First-principles data

Crystal; Space group; Case; Functional; Remark; Mean electron effective mass [m_e]
tetragonal HfO2; -; -; DFT-HSE06; doubtful: the result may have an error that comes from the set-up or the analysis; 0.80
Tl2MnSiS4; I-42m; on the lattice of Tl2MnSiSe4; HISS; -; 0.33
BiAlO3; C2/m, monoclinic; (001) biaxial strain, ε = +2%; AM05; -; 0.80
C5H3Cl2HgI2N; C2/c, monoclinic; -; r2SCAN+D3(BJ)+SOC; -; 1.34
CF4; Cmc2_1, orthorhombic; pressure: 3 GPa; rev-vdW-DF2; -; 0.68
Sn2H2Cl4; P2_1/c, monoclinic; -; rVV10; -; 1.38
Pt2SnSe6; C2/m, monoclinic; under uniaxial strain of -1% in the [010] direction; rev-vdW-DF2; -; 0.37
KCNS; Pbcm; -; SCAN; doubtful: the result may have an error that comes from the set-up or the analysis; 0.94
GeH2Cl2; C2/m, monoclinic; -; MS0; -; 0.56
C30H12O4; P-1; -; HSE06+D3; doubtful; 3.17
AuLiRb2H6; I4/mmm, tetragonal; -; DFT-HSE06; -; 0.89
CS14; R-3m, rhombohedral; pressure: 0.5 GPa; TM; -; 0.61